Crystal, Space group, Theory, Remark, Result
VPaPbO5, C2/c, r2SCAN meta-GGA, -, net spin moment 0.2 μ_B/atom
C12H6MnN2O4, C2/c, r2SCAN+rVV10, -, E_hull 219 meV/atom; atomization energy per atom 5.60 eV atom⁻¹; crystallographic density D_x 1.70 g/cm^3
SrAg2Rb3F9, C2/m, HSE06 hybrid DFT, -, largest unsigned sphere-projected magnetic moment among silver sites 0.63 μ_B; largest unsigned sphere-projected magnetic moment among fluorine sites 0.11 μ_B
ZrLa3Cs3Se8, R-3m, r2SCAN+rVV10, -, calculated energy band gap 2.0 eV
Mg3AgGa12, P4/mmm, r2SCAN meta-GGA, -, absorption cross section per unit volume of a small sphere in water from 400 to 700 nm 4.3 μm²/μm³; absorption cross section per unit volume of a small sphere in water from 700 to 1350 nm 0.83 μm²/μm³
Pu3CaCs4O12, R-3, r2SCAN+U, -, μ_0M 0.20 T
ZrYP, I4/mmm, r2SCAN meta-GGA, -, average interband contribution to Im(ε) in the 800–2500 nm range 31
TlScGeSe3, P21/m, r2SCAN+rVV10, -, ΔH_f -1.0 eV atom⁻¹
NaTlHg2Cl8, P-1, HSE06 hybrid DFT, -, "calculated smallest direct gap 3.09 eV; calculated energy gap including spin-orbit interaction 2.82 eV; calculated direct gap E_g,dir with spin-orbit coupling included 3.09 eV"
Fr2NaCaF6, Fm-3m, r2SCAN meta-GGA, -, net spin moment 0.1 μ_B/atom
GaBiSe3, P2_1/m, r2SCAN+rVV10, -, splitting of the top two valence bands 0.18 eV
CdTaBF10, P2_1/c, r2SCAN meta-GGA, -, electron DOS effective mass 18 m₀; effective density of states at the conduction band edge at room temperature 2e+21 cm⁻³; E_CB2 − E_CB1 0.00 eV; m_h* 35 m₀; valence band DOS mass 16 m₀; effective density of states for holes at room temperature 1.6e+21 cm⁻³
Rb3BiAs2O8, P-3m1, r2SCAN shifted to the HSE06 gap, -, RI at 589 nm (polarization ⊥ c) 1.81; refractive index n_c at 589 nm 1.83
RhNi4Mg, F-43m, r2SCAN meta-GGA, -, Ni-3d N(E_F) per eV per Ni atom 1.31; Rh-4d N(E_F) per eV per Rh atom 1.67
TlPbTeI, R3m, r2SCAN+rVV10 shifted to the HSE06 gap, -, RI at 589 nm (polarization ⊥ c) 3.74; refractive index n_c at 589 nm 3.98
Al2CaTe4, I422, r2SCAN+rVV10, -, "m_h* (ab plane) 0.50 m₀; c-axis hole mass m_h,c 0.70 m₀"
SnAlTi4, C2/m, r2SCAN meta-GGA, -, number of electrons in occupied 3d states per Ti atom 2.9; occupied Ti 3d band center relative to the Fermi level -1.21 eV; number of electrons in occupied 3p states per Al atom 2.6; occupied Al 3p band center relative to the Fermi level -2.47 eV; number of electrons in occupied 5s states per Sn atom 1.3; occupied Sn 5s band center relative to the Fermi level -8.21 eV
Al9La2Ca, R-3m, r2SCAN meta-GGA, -, ΔH_f -0.3 eV atom⁻¹
ZrTaCo, Fddd, r2SCAN meta-GGA, -, "CIE 1976 lightness 80; color coordinate a* 3; b* (CIELAB color) 3; CIE 1976 a,b chroma 4"
Zr6Rh5Au, Immm, r2SCAN meta-GGA, -, average Bader charge of Zr 1.58 e; average Bader charge of Rh -1.58 e; average Bader charge of Au -1.62 e
ScTeBr, Pmmn, r2SCAN+rVV10, -, principal component of the electric field gradient at the scandium site 1.55 ×10²¹ V/m²; Sc quadrupolar asymmetry parameter η_Q 0.02; magnitude of the Sc quadrupole coupling constant 8.25 MHz; highest pure quadrupole resonance frequency of scandium 1.77 MHz; principal component of the electric field gradient at the tellurium site 5.52 ×10²¹ V/m²; Te quadrupolar asymmetry parameter η_Q 0.71
quaternary Heusler SnNiCoMn, -, r2SCAN meta-GGA, -, bulk modulus B 154 GPa
Bi2Sn3Sb6, R-3m, r2SCAN+rVV10, -, "CIE 1976 lightness 93; color coordinate a* -1; b* (CIELAB color) 0.00; CIE 1976 a,b chroma 1"
Fe8WZr3, R3m, r2SCAN meta-GGA, -, number of electrons in occupied 4d states per Zr atom 3.2; occupied Zr 4d band center relative to the Fermi level -2.34 eV; number of electrons in occupied 5d states per W atom 5.1; occupied W 5d band center relative to the Fermi level -1.94 eV; number of electrons in occupied 3d states per Fe atom 6.7; occupied Fe 3d band center relative to the Fermi level -2.56 eV
Al6Pt4La, P-6m2, r2SCAN meta-GGA, -, D(E_F) 0.38 per eV per atom
AgCuSr3, C2/m, r2SCAN meta-GGA, -, Bader volume averaged over Sr sites 31.8 Å^3; Bader volume averaged over Cu sites 35.2 Å^3; Bader volume averaged over Ag sites 50.6 Å^3
VAlCsF6, Imma, HSE06 hybrid DFT, -, largest unsigned sphere-projected magnetic moment among vanadium sites 2.27 μ_B
SnSc3N, Cmmm, r2SCAN meta-GGA, -, Sc-3d N(E_F) per eV per Sc atom 0.69; Sn-5s N(E_F) per eV per Sn atom 0.007; Sn-5p N(E_F) per eV per Sn atom 0.11; N-2p N(E_F) per eV per N atom 0.034
Nb2Co4Zn3, C2/m, r2SCAN meta-GGA, "metallic, and in good metals electrons carry most of the heat", K/G 2.19; longitudinal acoustic velocity 5.54 km/s; shear wave velocity 2.95 km/s; average sound velocity 3.30 km/s; Θ_D 415 K; lower limit of lattice thermal conductivity 1.1 W/m-K
InPd4Sc, C2/m, r2SCAN meta-GGA, -, number of electrons in occupied 3d states per Sc atom 1.7; occupied Sc 3d band center relative to the Fermi level -2.70 eV; number of electrons in occupied 4d states per Pd atom 9.4; occupied Pd 4d band center relative to the Fermi level -2.93 eV; number of electrons in occupied 5s states per In atom 1.1; occupied In 5s band center relative to the Fermi level -6.44 eV
GaCeO3, Pnma, r2SCAN+U, -, number of electrons in occupied 4p states per Ga atom 0.7; occupied Ga 4p band center relative to the valence band maximum -6.04 eV; number of electrons in occupied 2p states per O atom 4.9; occupied O 2p band center relative to the valence band maximum -4.39 eV
Sn4Ni3MgSr2, P-4m2, r2SCAN meta-GGA, -, average Bader charge of Sr 1.37 e; average Bader charge of Mg 1.48 e; average Bader charge of Ni -0.60 e; average Bader charge of Sn -0.60 e